Task: estimate the r²SCAN+rVV10 result for a top La atom (originally bonded to 8 Cl) carrying 2 tfac (the surface has 2 Cl fewer; tfac = trifluoroacetylacetonate) on (10$\bar{1}$0) facet of LaCl$_3$ (in-plane supercell area: 1.96 nm2).
Answer: Bader charge of the La atom 2.21 e, total Bader charge of the ligands -1.50 e, outward displacement of the La atom 0.12 Å, length of the La atom's shortest bond to the surface 2.92 Å and number of the La atom's remaining bonds to the surface 6

Q: What does r2SCAN give for lanthanum substituting for niobium (LaNb) in B-Nb$_2$O$_5$ [C2/c] (remark: this charge state isn't settled)?
A: The Bader charge of the La atom (defect charge +4) is 2.27 e.

Q: What does r²SCAN+rVV10 give for La on Cd's site in zinc-blende CdTe [F-43m]?
A: The Bader charge of the La atom (defect charge +1) is 1.73 e.